We ran HSE06 hybrid DFT on the (100) surface of Zr2RuGe2 in P4/mbm (12.9 Å film) and found that its workfunction is 4.0 eV.
We ran r2SCAN meta-GGA on a (100)-oriented SrRuSi3 surface in I4mm (thickness t = 6.3 Å) and found that its workfunction is 3.7 eV.